(110) cubic Mn₂CoSn surface in F-43m, d_slab = 4.2 Å by DFT-HSE06 (remark: doubtful: it includes the strain energy of another functional's geometry) => surface energy 0.54 J/m²
(001) orthorhombic V₃Ru surface in Cmcm, d_slab = 8.4 Å by r²SCAN+SOC => surface energy 3.06 J/m²